Calculated properties

Compound & Symmetry & System & Theory & Result \\
\hline
In$_4$GaP$_3$As$_2$ & R3m & under uniaxial strain of +3% in the [11$\bar{2}$0] direction & r²SCAN & lowest optical phonon at the zone centre (negative if imaginary) 34.76 cm⁻¹ \\
Sn3Ge8Pb & P3m1 & -0.75% biaxial strain in the (11-20) plane & GFN1-xTB (tight binding) & lowest optical phonon at the zone centre (negative if imaginary) 21.59 cm⁻¹ \\
B$_4$PAsSb$_2$ & I$\bar{4}$2m & - & SevenNet-l3i5 (machine-learned potential) & lowest optical phonon at the zone centre (negative if imaginary) 147.2 cm⁻¹ \\
As4S5 & P21/m & - & r2SCAN+D3(BJ) & lowest optical phonon at the zone centre (negative if imaginary) 33.95 cm⁻¹ \\
ZnAgRhH$_6$ & F$\bar{4}$3m & - & r²SCAN & lowest optical phonon at the zone centre (negative if imaginary) -529.2 cm⁻¹; mean electronic relative permittivity 6.777; long-wavelength refractive index (mean over directions) 2.603; birefringence (extraordinary less ordinary index) 0.000 \\
K$_2$CaMgAs$_2$ & P$\bar{4}$m2 & - & HSE & lowest optical phonon at the zone centre (negative if imaginary) 74.85 cm⁻¹ \\
MgAlIn$_2$ & I$\bar{4}$m2 & (001) in-plane biaxial strain of +1.5% & HSE & lowest optical phonon at the zone centre (negative if imaginary) 83.70 cm⁻¹ \\
Ga5P4Sb & R3m & - & GGA-PBEsol & lowest optical phonon at the zone centre (negative if imaginary) 40.28 cm⁻¹; mean lattice thermal conductivity at 300 K 22.31 W/(m K); lattice thermal conductivity across the c axis at 300 K 27.72 W/(m K); mean lattice thermal conductivity at 300 K with a single isotope of each element 23.15 W/(m K) \\